DFT results

Crystal, Space group, System, Functional, Remark, Result
gaseous Al(NMe2)(OiPr)2, -, -, PBE0-D3(BJ), -, interatomic distance between the central aluminum atom and the nitrogen atom of the ligand 1.765 Å; interatomic distance between the central aluminum atom and the oxygen atom of the ligand 1.686 Å; IAO net atomic charge on the central aluminum atom 1.35 e; net atomic charge of the central aluminum atom by Bader partitioning 2.49 e
"adsorption system of SF6 on hydroxylated ZrO2(-111) (monoclinic phase), 4.5 bridging OH nm^-2", -, "non-dissociative adsorption, θ = 0.75 nm⁻²", r2SCAN+rVV10, -, length of the shortest adsorbate-to-surface F-Zr bond 2.68 Å; largest adsorption-induced change in S-F bond length 0.023 Å
gaseous CBrI3⁺, -, "doublet, rearranged, cation of: bromotriiodomethane", ωB97X-D3(BJ), -, lowest spin population on an individual iodine atom from Hirshfeld analysis 0.00; highest I Hirshfeld spin population 0.49
gaseous ZnMe(NEt2), -, name: (diethylamido)(methyl)zinc, r2SCAN-D4//ωB97X-D3(BJ), not checked against measurements; the ion is at best metastable, AEA -0.34 eV; VDE of the anion 0.74 eV
4H-SiC, -, "complex of F on the C site and a Si vacancy, 4H polytype, charge 0, spin 1/2, on the hexagonal site of C and the quasi-cubic site of Si, about C1 symmetry, nucleus: F with 2 Si at 1.89 to 1.94 Å, part of the defect, 3.48 Å from the atom with the most spin", r2SCAN on HSE06 geometries, in a test radical the isotropic part was over 25% off the all-electron value, Fermi contact hyperfine constant for ¹⁹F -8.86 MHz; ¹⁹F dipolar hyperfine coupling T (A∥ = A_iso + 2T) 1.27 MHz
the reaction TiBr2* → TiBr* + Br* on Al-terminated γ-TiAl(110), -, -, RPBE//rev-vdW-DF2, this method puts whole depositions too far uphill; may include the slab's own magnetism, Δ_rE for separately adsorbed species 0.69 eV
single adatom of Ru on the Cu(111) substrate capped with one pseudomorphic Ni layer, -, -, transition-state theory on RPBE with PBEsol's prefactor, "not checked against measurements; the added element's arrangement is assumed; only a scale, as the barrier is under 3 kT", single-path hopping rate in the most favorable direction at 250 °C 3.1e+11 s⁻¹; single-path hopping rate in the most favorable direction at 400 °C 5e+11 s⁻¹
clean Ru(0001) surface, -, "reaction Hf(NMe2)4 → Hf(NMe2)3* + NMe2* (Hf(NMe2)4 = tetrakis(dimethylamido)hafnium) at a full inhibitor layer of CF3COOH (bound by CF3COOH → C2O2F3* + ½ H2; 6.3 per nm²), A = 1.57 nm², P = 10 Pa", transition-state theory on rev-vdW-DF2//r2SCAN+rVV10, "not checked against measurements; from a constrained structure, not a true saddle; its electronic state is in doubt; the adsorbed precursor is ionized, so this holds only at about one per cell; the final products' energy is unknown; the inhibitors move aside, over an unknown barrier; with estimated vibrations", "log10 of the net rate per site in s⁻¹ at 150 °C, ignoring competing reactions -75.7; log10 of the net rate per site in s⁻¹ at 250 °C, ignoring competing reactions -62.5; log10 of the net rate per site in s⁻¹ at 350 °C, ignoring competing reactions -53.5"
Pt2Si (211) surface, I4/mmm, "outer planes as cut: Pt/Pt/Si/Pt at depths of 0.0/0.8/1.3/1.7 Å, axes: 4.0 × 4.0 × 6.0 Å", optB88-vdW//rev-vdW-DF2, not checked against measurements, E_surf (at mid-range chemical potentials) 1.9 J m⁻²
"Al(N(CH3)2)2 → Al(N(CH3)2) + N(CH3)2 (all species adsorbed, Al3Sc(111), Al/Sc termination)", -, -, r2SCAN+rVV10//rev-vdW-DF2, this method puts whole depositions too far uphill, Δ_rE for separately adsorbed species 0.32 eV
rutile (001) TiO2/HfO2 SL, -, "1 and 1 cation planes in turn, stress-free, space group Cmm2", r2SCAN+rVV10, not checked against measurements, mean hafnium–ligand distance 2.071 Å; shortest bond distance involving hafnium 2.059 Å; effective CN of Hf atoms 6; largest hafnium shift from the ideal position 0.01 Å; mean titanium–ligand distance 1.934 Å; shortest bond distance involving titanium 1.853 Å
zinc-blende GaSb, -, "N on the Sb site, using elemental reference phases for the atomic chemical potentials", HSE06 hybrid DFT, an unsure finite-size correction; a lower state may be missing; not checked against measurements, ΔH_f (E_F = E_VBM + E_g/2) 2.05 eV; lowest-formation-energy charge state at midgap 0.00 e; energy of formation for net charge 0 with the electron chemical potential at the VBM 2.05 eV